Simulation summary

We ran HSE06 on PtGeIr₂S₄ [Cc, #9] and found that its calculated electronic band gap is 0.81 eV.